Q: What does MS2 give for a sheet of NbO2?
A: The DOS within ~0.2 eV of E_F is 0.770 states/eV per atom.

Q: What does LAK give for GePbCSn (space group R3m)?
A: The DOS within ~0.2 eV of E_F is 0.182 states/eV per atom and the average band velocity magnitude at E_F is 4.457 10⁵ m/s.

Task: estimate the GGA-PBEsol result for ordered W0.5Mo0.5C (space group P63/mmc) (+1.5% biaxial strain in the (0001) plane).
Answer: DOS within ~0.2 eV of E_F 0.311 states/eV per atom, strain-induced change in total energy 11.18 meV per atom and mean in-plane stress σ_∥ (positive = tensile) 11.17 GPa

Task: estimate the r²SCAN+rVV10 result for Pb2Mn2Te5 (space group P-3m1).
Answer: DOS within ~0.2 eV of E_F 0.309 states/eV per atom, spin polarisation of the electronic states near the Fermi level 83.33 % and max. atomic spin moment m_s 4.216 Bohr magnetons

Task: estimate the LAK result for AuInSe2 (space group P3m1).
Answer: DOS within ~0.2 eV of E_F 0.158 states/eV per atom and average band velocity magnitude at E_F 3.926 10⁵ m/s

Task: estimate the GGA-PBEsol result for a sheet of Mo2ReS5Se (+1% uniaxial strain along a shortest lattice vector).
Answer: DOS within ~0.2 eV of E_F 0.461 states/eV per atom, strain-induced change in total energy 0.626 meV per atom and 2D uniaxial stress σ (positive in tension) 0.943 N/m

Q: What does rev-vdW-DF2 give for TiTeSe (space group P3m1)?
A: The DOS within ~0.2 eV of E_F is 0.410 states/eV per atom and the average band velocity magnitude at E_F is 3.494 10⁵ m/s.

Task: estimate the MS2 result for Re6PbGeC2 (space group P4/mmm).
Answer: DOS within ~0.2 eV of E_F 0.964 states/eV per atom

Q: What does r²SCAN give for TiZn2Ge (space group P4/mmm)?
A: The DOS within ~0.2 eV of E_F is 0.289 states/eV per atom and the average band velocity magnitude at E_F is 6.594 10⁵ m/s.

Q: What does r²SCAN give for B2 CoFe (space group Pm-3m)?
A: The DOS within ~0.2 eV of E_F is 0.374 states/eV per atom, the average band velocity magnitude at E_F is 6.287 10⁵ m/s, the spin polarisation of the electronic states near the Fermi level is -31.66 % and the max. atomic spin moment m_s is 2.996 Bohr magnetons.
Experiment gives CoFe (Pm-3m) an ordered moment of 2.9 μB (for Fe).

Task: estimate the LDA result for Cs2SnPCl (space group P-6m2) (on the lattice of Cs2TiPCl) (remark: doubtful).
Answer: DOS within ~0.2 eV of E_F 0.442 states/eV per atom

Task: estimate the PBEsol+D3+SOC result for SbSe3 (space group P4/mmm) (+3.6% shear strain between [001] and [100]).
Answer: DOS within ~0.2 eV of E_F 0.558 states/eV per atom

Q: What does GGA-PBE give for MoWO5 (space group I4mm) (at 20 GPa)?
A: The DOS within ~0.2 eV of E_F is 0.469 states/eV per atom.

Q: What does LDA give for PbTaO3 (space group Pm-3m)?
A: The DOS within ~0.2 eV of E_F is 0.416 states/eV per atom.

Q: What does GGA-PBEsol give for Ti3Pd3GeSi2 (space group P-62m) (-3.6% biaxial strain in the (0001) plane)?
A: The DOS within ~0.2 eV of E_F is 0.636 states/eV per atom and the mean in-plane stress σ_∥ (positive = tensile) is -10.67 GPa.

Q: What does GGA-PBE give for Cd2AgAl (space group F-43m)?
A: The DOS within ~0.2 eV of E_F is 0.393 states/eV per atom, the Drude plasma energy ħω_p averaged over directions is 8.796 eV and the directionally averaged resistivity–mean free path product is 7.912 10⁻¹⁶ Ω m².